Ca2N2Br (C2/c), -0.5% biaxial strain in the (010) plane by DFT (PBEsol) → cell volume per atom 17.4 A^3/atom
orthorhombic V-Mn-Ga compound V$_3$Mn$_4$Ga (Pmmm, orthorhombic) by rVV10 (remark: doubtful) → density of states within about 0.2 eV of the Fermi energy 0.603 states/eV per atom, electron spin polarization in an energy window around E$_F$ -65.34 %, G$_{VRH}$ 106.8 GPa, Young's modulus (Voigt–Reuss–Hill average) 273.1 GPa, maximum local spin moment 0.982 μB, magnetocrystalline anisotropy energy (MAE, easy axis positive) -0.007 meV per atom
InO (Immm) by r2SCAN-L → cell volume per atom 18.5 A^3/atom
tetragonal Cs$_2$RbIrF$_6$ (cesium rubidium iridium fluoride) (I4/m, tetragonal) by DFT (PBEsol) → enthalpy of formation -2.28 eV per atom